Computed values

ZrV2O5 (space group Cmc21, no. 36)
functional: r2SCAN+U
calculated Eg (direct): 1.34 eV

HfCo2Be (space group Fm-3m, no. 225), (100) face
functional: r2SCAN meta-GGA
surface energy σ: 2.3 J m-2